Simulation summary

| Crystal | Space group | Method | Remark | Formation energy [eV per atom] | measured |
|---|---|---|---|---|---|
| trigonal ordered CuIn0.5Al0.5O2 | P312, No. 149 | SevenNet-l3i5 (machine-learned potential) | - | -1.57 | - |
| orthorhombic Ba2CuO3 | Immm, No. 71 | GGA-PBEsol | doubtful | -2.04 | - |
| tetragonal Nb2MoO6 | P42/mnm, No. 136 | LDA | doubtful: it includes the strain energy of another functional's geometry | -2.78 | - |
| WAs | I41md | PW91 | doubtful: it includes the strain energy of another functional's geometry | 0.17 | - |
| trigonal BaGa2Si2O8 | P-3, No. 147 | GGA-PBE | doubtful: it includes the strain energy of another functional's geometry | -2.54 | - |
| orthorhombic In2AlN3 | Cmc21, No. 36 | GGA-PBE | doubtful: it includes the strain energy of another functional's geometry | -0.50 | - |
| AlBAs2 | P3m1 | r²SCAN | - | -0.12 | - |
| rhombohedral AgBiSe2 | R-3m, No. 166 | GGA-PBEsol | - | -0.25 | AgBiSe2 (P-3m1): formation enthalpy -94.1 kJ/mol (298 K, EMF) |
| monoclinic ordered In0.75Ga0.25As | Pm, No. 6 | GGA-PBE | - | -0.24 | - |
| orthorhombic CsTiSSe | Pmm2, No. 25 | LDA | - | -1.07 | - |
| rhombohedral V2CSi | R-3m, No. 166 | PET-OMat-S (machine-learned potential) | - | -0.47 | - |
| cubic YNb | Pm-3m, No. 221 | r²SCAN | - | 0.65 | - |